DFT results

Task: estimate the HSE06 hybrid DFT result for the complex formed by an O interstitial and a Zr substitutional on Hf in ferroelectric orthorhombic HfO2 (charge -1, spin 1/2, about C1 symmetry, nucleus: Hf with 8 O at 2.02 to 2.88 Å, 2.88 Å from the atom with the most spin) (remark: this charge is never the stable one; the electron may be partly the host's own; the isotropic part lacks core polarization).
Answer: isotropic component of the ¹⁷⁷Hf hyperfine tensor -7.46 MHz and ¹⁷⁷Hf anisotropic hyperfine parameter b (A∥ = a + 2b) -0.32 MHz

Q: What does r²SCAN on HSE06 geometries give for the complex formed by an Y substitutional on Hf and a W substitutional on Hf in HfZrO4 (Pc) (polar orthorhombic phase, Hf and Zr in alternate (001) planes, charge -1, spin 1, about C1 symmetry, nucleus: Hf with 7 O at 2.05 to 2.25 Å, 3.53 Å from the atom with the most spin) (remark: hardly checked against measurements for such a metal; the isotropic part lacks core polarization)?
A: The isotropic component of the ¹⁷⁷Hf hyperfine tensor is 4.11 MHz and the ¹⁷⁷Hf anisotropic hyperfine parameter b (A∥ = a + 2b) is 0.27 MHz.